DFT results

tetragonal Ag16 Al8 B7 In1 S32 [I-4, No. 82] by B3LYP => computed bandgap energy 3.17 eV
Sc3Ga2Ge3 [I4cm], (110) surface by r²SCAN => surface energy γ 1.03 J/m^2
orthorhombic Al2 In1 N3 [Cmc2_1, No. 36] by a search for surface states (r²SCAN) (remark: may differ on a face or cut of like energy) => computed extension of empty surface states into the gap from the conduction band edge 0.68 eV, computed extension of filled surface states into the gap from the valence band edge 0.24 eV, computed total extent of surface states into the band gap 0.91 eV
orthorhombic Al1 Au1 Cd2 S4 [Fmm2, No. 42] by r²SCAN => ΔHf -0.78 eV per atom
LiMn(CO3)2 [P-1] by r²SCAN+U => volume 9.3 Å³ per atom
cubic Cr1 O48 Pb16 Ti15 [Fm-3m, No. 225] by PBEsol => volume 12.0 Å³ per atom
YCuSe2 [P21/c] by derived from HSE06, and from the study of doping limits (r²SCAN, against HSE06's band edges) => energy difference between the n-type and p-type doping limits 0.85 eV
triclinic Ag2 Al1 In1 S3 Se1 [P1, No. 1] by r²SCAN => volumetric mass density 4.68 g/cm³, energy relative to competing phases 20 meV atom⁻¹, cohesion energy 3.60 eV per atom
Bi3Se2S2 [C2/m] by r²SCAN+rVV10 => volumetric mass density 6.87 g/cm³, energy relative to competing phases 134 meV atom⁻¹, cohesion energy 3.03 eV per atom, density of states at the Fermi level 0.39 per eV per atom
La7YNb24O72 [P1] by r²SCAN => total magnetic moment per atom 0.00 μB/atom
rhombohedral Al15 O32 Rh1 Zn8 [R-3m, No. 166] by r²SCANh => volumetric mass density 4.85 g/cm³, energy relative to competing phases -2 meV atom⁻¹
orthorhombic Al2 Ge1 Mn1(010) surface [Cmcm, No. 63] by r²SCAN => surface energy γ 1.33 J/m^2
Ti6ON2 [P-31m] by r²SCAN+rVV10 => ΔHf -1.67 eV per atom
InGa3As4 [I-42m], (102) surface by r²SCAN => surface energy γ 0.66 J/m^2
tetragonal Er1 Tl7(001) surface [P4/mmm, No. 123] by RPBE (remark: relaxed again to a volume 14% larger than its try's) => RPBE adsorption energy of N 0.40 eV
triclinic Al6 Lu17 O36 Tc1 [P1, No. 1] by r²SCAN => ΔHf -3.58 eV per atom